Calculated properties

Task: estimate the SevenNet-l3i5+D3(BJ) (machine-learned potential) result for monoclinic AgBiCl₄ (space group #12).
Answer: frequency of the lowest Γ-point optical mode (negative values denote imaginary frequencies) 23.79 cm-1